First-principles data

According to DD-r2SCANH with spin-orbit coupling, La3Al5O12 garnet has an Eg^dir − Eg (DD-r2SCANH) of 0.00 eV.